Relaxed structures from a DFT study of Y at the Σ13 (431)[-111] symmetric tilt grain boundary in bcc Mo

They can include metastable forms and reference structures, such as a clean host or a free molecule. Learned potentials proposed many of the starting structures, and made any amorphous part.

A periodic cell (Mo159Y), relaxed in r2SCAN with the first 24 atoms held:
160
Lattice="10.9146 0 0 -4.5478 9.2756 0 0 0 25.2111" pbc="T T T"
Mo 1.447 1.663 0.618
Mo 4.175 1.663 0.618
Mo 6.904 1.663 0.618
Mo 9.633 1.663 0.618
Mo -2.049 4.208 0.898
Mo 0.68 4.208 0.898
Mo 3.409 4.208 0.898
Mo 6.138 4.208 0.898
Mo -2.865 6.838 1.715
Mo -0.137 6.838 1.715
Mo 2.592 6.838 1.715
Mo 5.321 6.838 1.715
Mo -0.591 2.2 23.496
Mo 2.138 2.2 23.496
Mo 4.866 2.2 23.496
Mo 7.595 2.2 23.496
Mo -4.323 8.845 24.313
Mo -1.594 8.845 24.313
Mo 1.135 8.845 24.313
Mo 3.864 8.845 24.313
Mo -0.827 6.301 24.593
Mo 1.902 6.301 24.593
Mo 4.63 6.301 24.593
Mo 7.359 6.301 24.593
Mo -3.891 9.248 2.324
Mo -1.163 9.247 2.325
Mo 1.565 9.247 2.324
Mo 4.295 9.247 2.324
Mo -0.261 2.524 2.938
Mo 2.467 2.526 2.936
Mo 5.196 2.526 2.938
Mo 7.925 2.524 2.94
Mo -1.118 4.985 3.451
Mo 1.612 4.984 3.452
Mo 4.339 4.983 3.451
Mo 7.069 4.985 3.45
Mo 6.136 7.488 4.15
Mo -2.052 7.492 4.155
Mo 0.68 7.489 4.151
Mo 3.407 7.491 4.15
Mo 1.587 0.721 4.771
Mo 4.316 0.722 4.766
Mo 7.045 0.722 4.766
Mo 9.776 0.72 4.771
Mo 0.665 3.226 5.368
Mo 3.394 3.223 5.372
Mo 6.121 3.226 5.371
Mo 8.85 3.227 5.366
Mo -0.213 5.714 5.957
Mo 2.517 5.712 5.96
Mo 5.246 5.719 5.954
Mo 7.972 5.715 5.96
Mo -3.873 8.238 6.638
Mo -1.14 8.229 6.62
Mo 1.583 8.23 6.621
Mo 4.312 8.234 6.625
Mo 2.522 1.446 7.221
Mo 5.254 1.438 7.221
Mo 7.978 1.444 7.221
Mo -0.212 1.451 7.22
Mo -1.128 3.948 7.822
Mo 1.593 3.949 7.819
Mo 4.328 3.937 7.828
Mo 7.054 3.945 7.819
Mo 6.135 6.446 8.427
Mo -2.046 6.453 8.421
Mo 0.688 6.46 8.425
Mo 3.417 6.455 8.421
Mo -2.985 8.945 9.096
Mo -0.246 8.963 9.125
Mo 2.487 8.959 9.133
Mo 5.206 8.958 9.143
Mo 0.735 2.133 9.672
Mo 6.187 2.142 9.668
Mo 8.904 2.148 9.65
Mo 3.466 2.176 9.651
Mo 2.537 4.713 10.235
Mo -0.213 4.705 10.253
Mo 5.279 4.707 10.26
Mo 7.985 4.693 10.255
Mo -1.234 7.055 10.852
Mo 1.494 7.118 10.865
Mo 4.207 7.098 10.873
Mo 6.944 7.107 10.882
Mo 10.579 0.411 11.734
Mo 7.983 0.45 11.713
Mo 5.423 0.497 11.781
Y 2.576 0.471 11.954
Mo -0.999 2.99 11.986
Mo 7.222 3.027 11.992
Mo 4.486 3.066 11.989
Mo 1.72 3.173 12.001
Mo -0.565 7.462 13.233
Mo 2.159 7.555 13.222
Mo 4.88 7.564 13.23
Mo -3.333 7.456 13.278
Mo 0.172 5.029 13.586
Mo 2.929 5.043 13.576
Mo 5.633 5.014 13.569
Mo 8.368 4.982 13.58
Mo 1.039 2.426 14.331
Mo 3.764 2.415 14.326
Mo 6.483 2.396 14.315
Mo 9.218 2.397 14.322
Mo 0.197 9.259 14.915
Mo 2.941 9.271 14.922
Mo 5.681 9.271 14.931
Mo -2.528 9.241 14.985
Mo -1.587 6.715 15.593
Mo 1.141 6.73 15.582
Mo 3.863 6.733 15.572
Mo 6.582 6.707 15.582
Mo 7.459 4.249 16.092
Mo -0.727 4.258 16.098
Mo 2.001 4.266 16.092
Mo 4.726 4.253 16.084
Mo 0.199 1.763 16.778
Mo 2.933 1.758 16.777
Mo 5.659 1.752 16.767
Mo 8.388 1.756 16.769
Mo -3.431 8.539 17.387
Mo -0.696 8.538 17.396
Mo 2.024 8.542 17.386
Mo 4.753 8.541 17.388
Mo -2.506 6.033 18.003
Mo 0.225 6.037 18.005
Mo 2.952 6.036 18.001
Mo 5.679 6.034 18.001
Mo -1.624 3.546 18.591
Mo 1.106 3.548 18.591
Mo 3.834 3.546 18.586
Mo 6.562 3.544 18.587
Mo 2.04 1.041 19.254
Mo 4.769 1.041 19.253
Mo 7.497 1.041 19.252
Mo 10.226 1.04 19.251
Mo -1.627 7.833 19.845
Mo 1.104 7.834 19.847
Mo 3.83 7.834 19.843
Mo 6.557 7.832 19.848
Mo -0.702 5.33 20.45
Mo 2.028 5.33 20.449
Mo 4.754 5.329 20.448
Mo 7.483 5.329 20.449
Mo 0.215 2.829 21.061
Mo 2.944 2.83 21.06
Mo 5.673 2.829 21.058
Mo 8.402 2.829 21.058
Mo 1.146 0.328 21.763
Mo 3.874 0.329 21.763
Mo 6.603 0.328 21.763
Mo 9.331 0.328 21.763
Mo -2.544 7.147 22.274
Mo 0.185 7.148 22.273
Mo 2.914 7.147 22.273
Mo 5.642 7.147 22.272
Mo -1.62 4.601 22.89
Mo 1.109 4.601 22.889
Mo 3.839 4.601 22.889
Mo 6.567 4.6 22.888

A periodic cell (Mo159Y), relaxed in r2SCAN with the first 24 atoms held:
160
Lattice="10.9146 0 0 -4.5478 9.2756 0 0 0 25.2111" pbc="T T T"
Mo 1.447 1.663 0.618
Mo 4.175 1.663 0.618
Mo 6.904 1.663 0.618
Mo 9.633 1.663 0.618
Mo -2.049 4.208 0.898
Mo 0.68 4.208 0.898
Mo 3.409 4.208 0.898
Mo 6.138 4.208 0.898
Mo -2.865 6.838 1.715
Mo -0.137 6.838 1.715
Mo 2.592 6.838 1.715
Mo 5.321 6.838 1.715
Mo -0.591 2.2 23.496
Mo 2.138 2.2 23.496
Mo 4.866 2.2 23.496
Mo 7.595 2.2 23.496
Mo -4.323 8.845 24.313
Mo -1.594 8.845 24.313
Mo 1.135 8.845 24.313
Mo 3.864 8.845 24.313
Mo -0.827 6.301 24.593
Mo 1.902 6.301 24.593
Mo 4.63 6.301 24.593
Mo 7.359 6.301 24.593
Mo -3.894 9.25 2.321
Mo 1.563 9.25 2.325
Mo 4.289 9.249 2.324
Mo -1.168 9.251 2.324
Mo -0.268 2.529 2.934
Mo 2.459 2.533 2.942
Mo 5.191 2.531 2.938
Mo 7.919 2.533 2.936
Mo -1.119 4.988 3.455
Mo 1.605 4.991 3.458
Mo 4.334 4.991 3.452
Mo 7.063 4.99 3.452
Mo -2.058 7.5 4.151
Mo 0.671 7.499 4.153
Mo 3.401 7.498 4.156
Mo 6.126 7.498 4.153
Mo 1.579 0.737 4.767
Mo 4.306 0.736 4.762
Mo 7.039 0.732 4.766
Mo 9.77 0.74 4.762
Mo 0.663 3.247 5.387
Mo 3.389 3.241 5.369
Mo 6.111 3.24 5.372
Mo 8.848 3.238 5.37
Mo -0.229 5.734 5.96
Mo 2.507 5.727 5.961
Mo 5.237 5.723 5.96
Mo 7.964 5.727 5.955
Mo -3.894 8.248 6.621
Mo 4.297 8.237 6.628
Mo -1.166 8.253 6.621
Mo 1.557 8.253 6.619
Mo -0.226 1.453 7.221
Mo 2.504 1.466 7.216
Mo 5.234 1.469 7.214
Mo 7.966 1.455 7.216
Mo -1.15 3.96 7.827
Mo 1.572 3.958 7.819
Mo 7.054 3.957 7.813
Mo 4.306 3.968 7.851
Mo -2.068 6.48 8.417
Mo 0.665 6.466 8.425
Mo 3.407 6.504 8.409
Mo 6.144 6.46 8.424
Mo -2.993 8.973 9.129
Mo -0.287 9.009 9.105
Mo 2.464 9.009 9.107
Mo 5.209 8.986 9.133
Mo 3.442 2.119 9.68
Mo 8.892 2.143 9.659
Mo 0.711 2.152 9.662
Mo 6.171 2.154 9.661
Mo -0.311 4.728 10.277
Mo 5.332 4.701 10.28
Mo 7.974 4.695 10.267
Y 2.503 4.81 10.561
Mo 4.273 7.208 10.826
Mo 1.41 7.344 10.845
Mo -1.28 7.122 10.868
Mo 6.958 7.129 10.873
Mo 2.505 0.4 11.721
Mo 5.245 0.425 11.738
Mo 10.67 0.422 11.72
Mo 7.984 0.45 11.741
Mo -1.007 2.971 11.991
Mo 4.506 2.952 12.024
Mo 7.209 2.971 12.004
Mo 1.721 2.823 12.097
Mo -0.544 7.528 13.223
Mo 2.196 7.472 13.203
Mo 4.904 7.525 13.22
Mo -3.283 7.56 13.233
Mo 0.219 4.99 13.533
Mo 8.401 5.017 13.54
Mo 5.672 4.995 13.565
Mo 2.952 4.945 13.705
Mo 1.016 2.349 14.349
Mo 6.506 2.376 14.332
Mo 9.219 2.376 14.321
Mo 3.787 2.375 14.362
Mo 0.246 9.236 14.93
Mo 2.957 9.234 14.915
Mo 5.682 9.238 14.93
Mo -2.486 9.235 14.951
Mo -1.57 6.701 15.562
Mo 1.149 6.711 15.572
Mo 3.889 6.708 15.578
Mo 6.614 6.703 15.565
Mo -0.709 4.239 16.078
Mo 2.016 4.239 16.103
Mo 4.771 4.236 16.113
Mo 7.479 4.243 16.083
Mo 0.211 1.737 16.793
Mo 2.946 1.738 16.782
Mo 5.68 1.736 16.778
Mo 8.401 1.738 16.768
Mo -3.419 8.518 17.388
Mo -0.687 8.52 17.392
Mo 2.041 8.52 17.388
Mo 4.764 8.52 17.386
Mo -2.49 6.019 17.993
Mo 0.235 6.02 17.996
Mo 2.964 6.021 18
Mo 5.696 6.02 18
Mo -1.613 3.534 18.587
Mo 1.116 3.533 18.593
Mo 3.847 3.533 18.592
Mo 6.581 3.532 18.591
Mo 2.053 1.026 19.258
Mo 4.781 1.028 19.254
Mo 7.509 1.028 19.252
Mo 10.236 1.026 19.251
Mo -1.617 7.821 19.843
Mo 1.112 7.821 19.844
Mo 3.841 7.824 19.845
Mo 6.569 7.822 19.843
Mo -0.695 5.321 20.446
Mo 2.035 5.322 20.448
Mo 4.764 5.321 20.446
Mo 7.494 5.32 20.447
Mo 0.223 2.821 21.056
Mo 2.953 2.821 21.061
Mo 5.681 2.821 21.06
Mo 8.411 2.821 21.058
Mo 1.151 0.322 21.762
Mo 3.88 0.322 21.765
Mo 6.608 0.322 21.764
Mo 9.337 0.322 21.765
Mo -2.54 7.142 22.273
Mo 0.189 7.142 22.272
Mo 2.917 7.141 22.273
Mo 5.647 7.141 22.273
Mo -1.614 4.597 22.889
Mo 1.113 4.597 22.89
Mo 3.843 4.598 22.89
Mo 6.572 4.598 22.888

A periodic cell (Mo159Y), relaxed in r2SCAN with the first 24 atoms held:
160
Lattice="10.9146 0 0 -4.5478 9.2756 0 0 0 25.2111" pbc="T T T"
Mo 1.447 1.663 0.618
Mo 4.175 1.663 0.618
Mo 6.904 1.663 0.618
Mo 9.633 1.663 0.618
Mo -2.049 4.208 0.898
Mo 0.68 4.208 0.898
Mo 3.409 4.208 0.898
Mo 6.138 4.208 0.898
Mo -2.865 6.838 1.715
Mo -0.137 6.838 1.715
Mo 2.592 6.838 1.715
Mo 5.321 6.838 1.715
Mo -0.591 2.2 23.496
Mo 2.138 2.2 23.496
Mo 4.866 2.2 23.496
Mo 7.595 2.2 23.496
Mo -4.323 8.845 24.313
Mo -1.594 8.845 24.313
Mo 1.135 8.845 24.313
Mo 3.864 8.845 24.313
Mo -0.827 6.301 24.593
Mo 1.902 6.301 24.593
Mo 4.63 6.301 24.593
Mo 7.359 6.301 24.593
Mo -3.885 9.238 2.33
Mo -1.153 9.238 2.333
Mo 1.572 9.239 2.334
Mo 4.299 9.239 2.328
Mo -0.259 2.507 2.945
Mo 2.473 2.508 2.94
Mo 5.202 2.507 2.942
Mo 7.928 2.505 2.944
Mo 4.347 4.968 3.449
Mo -1.111 4.97 3.451
Mo 1.619 4.969 3.455
Mo 7.076 4.964 3.453
Mo -2.038 7.47 4.159
Mo 0.689 7.472 4.173
Mo 3.419 7.471 4.157
Mo 6.14 7.473 4.159
Mo 1.597 0.695 4.774
Mo 4.326 0.695 4.781
Mo 7.055 0.691 4.784
Mo 9.78 0.69 4.778
Mo 0.672 3.189 5.366
Mo 3.412 3.188 5.371
Mo 6.132 3.193 5.371
Mo 8.86 3.185 5.38
Mo -0.209 5.671 5.958
Mo 2.53 5.674 5.954
Mo 5.26 5.685 5.954
Mo 7.984 5.68 5.955
Mo -3.858 8.197 6.627
Mo -1.143 8.195 6.64
Mo 1.587 8.178 6.631
Mo 4.314 8.194 6.662
Mo -0.195 1.395 7.236
Mo 2.536 1.407 7.23
Mo 7.992 1.412 7.24
Mo 5.278 1.383 7.264
Mo -1.117 3.894 7.809
Mo 1.609 3.876 7.803
Mo 4.357 3.903 7.792
Mo 7.08 3.906 7.814
Mo 3.445 6.343 8.434
Mo -2.042 6.403 8.426
Mo 0.689 6.395 8.409
Mo 6.174 6.419 8.423
Mo -2.958 8.927 9.152
Mo -0.327 8.88 9.205
Mo 5.31 8.923 9.186
Y 2.477 8.86 9.522
Mo 0.771 2.105 9.682
Mo 3.483 2.08 9.697
Mo 8.956 2.126 9.685
Mo 6.186 2.211 9.713
Mo -0.177 4.628 10.218
Mo 2.626 4.569 10.184
Mo 5.332 4.628 10.239
Mo 8.036 4.691 10.249
Mo 4.292 6.944 10.905
Mo -1.326 7.089 10.916
Mo 6.94 7.051 10.903
Mo 1.255 6.603 11.118
Mo -0.062 0.509 11.787
Mo 2.591 0.505 11.834
Mo -0.94 3.068 12.001
Mo 1.76 3.064 11.998
Mo 4.475 3.052 12.026
Mo 7.226 3.084 12.014
Mo 5.327 0.595 12.102
Mo 8.222 0.69 12.229
Mo 2.13 7.664 13.119
Mo -3.351 7.607 13.243
Mo 4.86 7.627 13.209
Mo -0.646 7.585 13.254
Mo 0.182 5.091 13.542
Mo 2.912 5.105 13.518
Mo 8.352 5.069 13.548
Mo 5.627 5.081 13.553
Mo 1.025 2.46 14.322
Mo 3.747 2.458 14.332
Mo 6.473 2.483 14.333
Mo 9.211 2.476 14.323
Mo 4.734 0.047 14.921
Mo 7.452 0.05 14.911
Mo 1.998 0.053 14.937
Mo 10.187 0.061 14.92
Mo 1.125 6.781 15.539
Mo 3.83 6.787 15.536
Mo -1.611 6.778 15.567
Mo 6.571 6.779 15.562
Mo -0.736 4.311 16.088
Mo 1.987 4.315 16.074
Mo 4.712 4.318 16.076
Mo 7.45 4.314 16.083
Mo 0.183 1.807 16.768
Mo 2.915 1.804 16.77
Mo 5.64 1.804 16.771
Mo 8.367 1.806 16.768
Mo -3.452 8.583 17.383
Mo -0.721 8.577 17.384
Mo 2.005 8.58 17.376
Mo 4.734 8.585 17.374
Mo -2.526 6.076 17.991
Mo 0.207 6.073 17.988
Mo 2.932 6.079 17.983
Mo 5.657 6.079 17.982
Mo -1.634 3.587 18.582
Mo 1.097 3.585 18.581
Mo 3.821 3.587 18.582
Mo 6.549 3.585 18.581
Mo 2.029 1.074 19.245
Mo 4.758 1.075 19.246
Mo 7.487 1.073 19.245
Mo 10.213 1.074 19.245
Mo -1.635 7.863 19.834
Mo 1.095 7.863 19.835
Mo 3.822 7.862 19.836
Mo 6.548 7.863 19.837
Mo -0.71 5.357 20.442
Mo 2.017 5.358 20.439
Mo 4.745 5.358 20.439
Mo 7.473 5.357 20.44
Mo 0.209 2.851 21.054
Mo 2.936 2.851 21.054
Mo 5.665 2.851 21.054
Mo 8.394 2.851 21.055
Mo 1.14 0.342 21.758
Mo 3.868 0.342 21.758
Mo 6.597 0.343 21.757
Mo 9.326 0.344 21.758
Mo -2.55 7.161 22.27
Mo 0.179 7.16 22.269
Mo 2.907 7.161 22.269
Mo 5.635 7.161 22.269
Mo -1.628 4.609 22.881
Mo 1.102 4.61 22.885
Mo 3.83 4.61 22.882
Mo 6.558 4.61 22.882

A periodic cell (Mo159Y), relaxed in r2SCAN with the first 24 atoms held:
160
Lattice="10.9146 0 0 -4.5478 9.2756 0 0 0 25.2111" pbc="T T T"
Mo 1.447 1.663 0.618
Mo 4.175 1.663 0.618
Mo 6.904 1.663 0.618
Mo 9.633 1.663 0.618
Mo -2.049 4.208 0.898
Mo 0.68 4.208 0.898
Mo 3.409 4.208 0.898
Mo 6.138 4.208 0.898
Mo -2.865 6.838 1.715
Mo -0.137 6.838 1.715
Mo 2.592 6.838 1.715
Mo 5.321 6.838 1.715
Mo -0.591 2.2 23.496
Mo 2.138 2.2 23.496
Mo 4.866 2.2 23.496
Mo 7.595 2.2 23.496
Mo -4.323 8.845 24.313
Mo -1.594 8.845 24.313
Mo 1.135 8.845 24.313
Mo 3.864 8.845 24.313
Mo -0.827 6.301 24.593
Mo 1.902 6.301 24.593
Mo 4.63 6.301 24.593
Mo 7.359 6.301 24.593
Mo -3.891 9.239 2.326
Mo -1.161 9.239 2.323
Mo 1.566 9.239 2.323
Mo 4.295 9.241 2.324
Mo -0.263 2.511 2.936
Mo 2.464 2.511 2.935
Mo 5.194 2.51 2.935
Mo 7.922 2.51 2.933
Mo -1.123 4.967 3.445
Mo 4.338 4.969 3.446
Mo 7.065 4.971 3.446
Mo 1.605 4.972 3.451
Mo 6.136 7.471 4.149
Mo -2.049 7.471 4.157
Mo 0.676 7.469 4.156
Mo 3.407 7.471 4.151
Mo 1.582 0.698 4.764
Mo 4.311 0.698 4.766
Mo 7.04 0.697 4.771
Mo 9.766 0.698 4.769
Mo 0.661 3.2 5.365
Mo 3.392 3.197 5.358
Mo 6.126 3.194 5.36
Mo 8.849 3.205 5.362
Mo 2.518 5.684 5.949
Mo -0.217 5.689 5.966
Mo 5.242 5.685 5.953
Mo 7.971 5.686 5.954
Mo -3.88 8.199 6.625
Mo -1.16 8.201 6.625
Mo 1.578 8.194 6.62
Mo 4.312 8.192 6.617
Mo -0.221 1.403 7.218
Mo 2.515 1.404 7.221
Mo 5.231 1.408 7.221
Mo 7.963 1.391 7.23
Mo -1.151 3.893 7.811
Mo 1.595 3.894 7.794
Mo 4.344 3.899 7.784
Mo 7.053 3.902 7.813
Mo -2.056 6.419 8.437
Mo 0.662 6.394 8.388
Mo 3.416 6.42 8.428
Mo 6.156 6.413 8.416
Mo -2.984 8.932 9.14
Mo 2.497 8.947 9.11
Mo 5.219 8.918 9.139
Mo -0.243 8.905 9.153
Mo 0.7 2.094 9.661
Mo 3.434 2.111 9.656
Mo 6.168 2.102 9.659
Mo 8.902 2.102 9.666
Mo 2.603 4.536 10.171
Mo -0.243 4.612 10.223
Mo 5.287 4.641 10.252
Mo 7.969 4.64 10.259
Mo 4.324 7.048 10.86
Mo -1.34 7.053 10.921
Mo 6.943 7.063 10.888
Y 1.482 6.934 11.056
Mo 2.49 0.437 11.711
Mo 7.958 0.43 11.695
Mo -0.221 0.451 11.723
Mo 5.2 0.482 11.742
Mo -1.007 2.984 11.999
Mo 1.727 3.032 11.996
Mo 4.464 2.983 12.001
Mo 7.187 2.971 11.999
Mo -3.326 7.616 13.248
Mo 4.895 7.618 13.228
Mo -0.63 7.63 13.277
Mo 2.17 7.7 13.362
Mo 5.648 5.062 13.518
Mo 8.377 5.068 13.523
Mo 0.179 5.08 13.561
Mo 2.93 5.051 13.575
Mo 1.021 2.445 14.324
Mo 3.746 2.45 14.334
Mo 9.209 2.446 14.339
Mo 6.481 2.451 14.338
Mo 10.223 0.037 14.949
Mo 2.029 0.047 14.954
Mo 7.511 0.049 14.976
Mo 4.752 0.059 14.973
Mo -1.591 6.772 15.578
Mo 1.14 6.774 15.583
Mo 3.885 6.755 15.573
Mo 6.599 6.763 15.568
Mo -0.722 4.309 16.077
Mo 2.005 4.304 16.086
Mo 4.74 4.302 16.085
Mo 7.46 4.306 16.076
Mo 0.206 1.801 16.782
Mo 2.93 1.804 16.785
Mo 5.666 1.804 16.783
Mo 8.397 1.814 16.794
Mo -3.429 8.577 17.397
Mo -0.703 8.578 17.403
Mo 2.031 8.574 17.409
Mo 4.76 8.576 17.399
Mo -2.503 6.07 17.997
Mo 0.224 6.069 18.003
Mo 2.957 6.068 18.001
Mo 5.684 6.069 18
Mo -1.621 3.581 18.587
Mo 1.107 3.583 18.589
Mo 3.837 3.581 18.589
Mo 6.565 3.584 18.592
Mo 2.042 1.07 19.257
Mo 4.772 1.07 19.259
Mo 7.501 1.07 19.261
Mo 10.231 1.068 19.259
Mo -1.625 7.857 19.848
Mo 3.835 7.856 19.85
Mo 6.563 7.857 19.847
Mo 1.105 7.857 19.851
Mo -0.701 5.354 20.448
Mo 2.029 5.352 20.449
Mo 4.756 5.353 20.448
Mo 7.486 5.352 20.447
Mo 0.216 2.85 21.059
Mo 2.945 2.849 21.06
Mo 5.673 2.848 21.061
Mo 8.404 2.849 21.06
Mo 1.147 0.342 21.764
Mo 3.876 0.342 21.763
Mo 6.605 0.342 21.763
Mo 9.334 0.342 21.764
Mo -2.543 7.16 22.275
Mo 0.185 7.158 22.275
Mo 2.915 7.158 22.275
Mo 5.644 7.158 22.275
Mo -1.623 4.608 22.889
Mo 1.107 4.608 22.889
Mo 3.836 4.607 22.889
Mo 6.564 4.607 22.886

A periodic cell (Mo159Y), relaxed in r2SCAN with the first 24 atoms held:
160
Lattice="10.9146 0 0 -4.5478 9.2756 0 0 0 25.2111" pbc="T T T"
Mo 1.447 1.663 0.618
Mo 4.175 1.663 0.618
Mo 6.904 1.663 0.618
Mo 9.633 1.663 0.618
Mo -2.049 4.208 0.898
Mo 0.68 4.208 0.898
Mo 3.409 4.208 0.898
Mo 6.138 4.208 0.898
Mo -2.865 6.838 1.715
Mo -0.137 6.838 1.715
Mo 2.592 6.838 1.715
Mo 5.321 6.838 1.715
Mo -0.591 2.2 23.496
Mo 2.138 2.2 23.496
Mo 4.866 2.2 23.496
Mo 7.595 2.2 23.496
Mo -4.323 8.845 24.313
Mo -1.594 8.845 24.313
Mo 1.135 8.845 24.313
Mo 3.864 8.845 24.313
Mo -0.827 6.301 24.593
Mo 1.902 6.301 24.593
Mo 4.63 6.301 24.593
Mo 7.359 6.301 24.593
Mo -3.897 9.234 2.319
Mo -1.169 9.235 2.322
Mo 1.56 9.234 2.32
Mo 4.29 9.234 2.322
Mo -0.276 2.503 2.935
Mo 2.453 2.502 2.934
Mo 5.181 2.503 2.934
Mo 7.91 2.502 2.934
Mo -1.134 4.958 3.445
Mo 1.594 4.958 3.445
Mo 4.322 4.959 3.446
Mo 7.051 4.958 3.448
Mo -2.065 7.455 4.147
Mo 0.666 7.454 4.149
Mo 3.392 7.452 4.149
Mo 6.122 7.455 4.148
Mo 1.561 0.681 4.762
Mo 4.296 0.678 4.76
Mo 7.02 0.683 4.757
Mo 9.746 0.676 4.755
Mo 0.64 3.179 5.364
Mo 3.369 3.179 5.361
Mo 6.096 3.18 5.359
Mo 8.826 3.178 5.364
Mo -0.244 5.661 5.956
Mo 2.483 5.659 5.962
Mo 5.207 5.66 5.959
Mo 7.941 5.661 5.953
Mo -3.909 8.165 6.612
Mo -1.175 8.162 6.609
Mo 1.559 8.156 6.617
Mo 4.279 8.172 6.612
Mo -0.243 1.381 7.214
Mo 2.492 1.373 7.2
Mo 5.216 1.373 7.206
Mo 7.941 1.374 7.205
Mo -1.179 3.882 7.81
Mo 1.558 3.875 7.814
Mo 4.292 3.87 7.805
Mo 7.009 3.88 7.813
Mo -2.082 6.369 8.432
Mo 0.637 6.373 8.441
Mo 6.09 6.367 8.431
Mo 3.364 6.355 8.456
Mo -3.013 8.845 9.083
Mo -0.255 8.858 9.088
Mo 2.443 8.863 9.124
Mo 5.16 8.854 9.115
Mo 0.645 2.043 9.595
Mo 3.4 2.054 9.63
Mo 6.131 2.062 9.628
Mo 8.833 2.061 9.628
Mo 2.499 4.617 10.229
Mo -0.259 4.582 10.275
Mo 5.207 4.596 10.282
Mo 7.929 4.621 10.264
Mo -1.26 7.011 10.892
Mo 1.463 6.999 10.907
Mo 4.19 6.998 10.911
Mo 6.902 6.985 10.893
Mo 2.472 0.136 11.49
Mo 7.88 0.342 11.634
Mo 10.577 0.301 11.573
Mo 5.203 0.366 11.639
Mo -1.134 2.885 11.958
Mo 4.53 2.926 12.026
Mo 7.159 2.918 11.99
Y 1.702 2.75 12.125
Mo -3.264 7.655 13.215
Mo -0.514 7.653 13.228
Mo 2.202 7.66 13.233
Mo 4.923 7.66 13.226
Mo 0.237 5.157 13.449
Mo -2.487 5.121 13.467
Mo 3.008 5.145 13.542
Mo 5.719 5.112 13.488
Mo 9.225 2.508 14.349
Mo 3.85 2.545 14.411
Mo 6.538 2.495 14.372
Mo 1.033 2.578 14.577
Mo 2.095 0.114 14.922
Mo 10.287 0.086 14.935
Mo 4.822 0.087 14.952
Mo 7.556 0.081 14.954
Mo -1.55 6.813 15.543
Mo 6.649 6.811 15.543
Mo 1.179 6.815 15.563
Mo 3.92 6.805 15.55
Mo -0.718 4.385 16.091
Mo 2.043 4.38 16.125
Mo 4.785 4.354 16.104
Mo 7.499 4.357 16.078
Mo 0.242 1.842 16.813
Mo 2.987 1.84 16.816
Mo 5.711 1.838 16.804
Mo 8.438 1.844 16.79
Mo -3.383 8.614 17.38
Mo -0.663 8.615 17.386
Mo 2.071 8.611 17.39
Mo 4.803 8.614 17.389
Mo -2.476 6.112 17.996
Mo 0.25 6.116 17.995
Mo 2.988 6.112 17.998
Mo 5.716 6.11 17.993
Mo -1.594 3.617 18.593
Mo 1.134 3.623 18.604
Mo 3.869 3.615 18.601
Mo 6.597 3.613 18.593
Mo 2.069 1.094 19.259
Mo 4.802 1.093 19.263
Mo 7.528 1.094 19.259
Mo 10.251 1.089 19.273
Mo -1.603 7.882 19.844
Mo 1.126 7.882 19.845
Mo 3.855 7.879 19.845
Mo 6.586 7.88 19.845
Mo 7.505 5.376 20.447
Mo -0.684 5.376 20.45
Mo 2.047 5.378 20.453
Mo 4.779 5.377 20.451
Mo 0.232 2.867 21.067
Mo 2.961 2.866 21.065
Mo 5.69 2.866 21.065
Mo 8.415 2.866 21.066
Mo 1.164 0.354 21.766
Mo 3.89 0.355 21.762
Mo 6.619 0.354 21.762
Mo 9.35 0.357 21.757
Mo -2.533 7.171 22.276
Mo 0.196 7.172 22.275
Mo 2.926 7.172 22.276
Mo 5.654 7.171 22.275
Mo -1.615 4.614 22.889
Mo 1.114 4.614 22.889
Mo 3.842 4.614 22.889
Mo 6.571 4.615 22.89
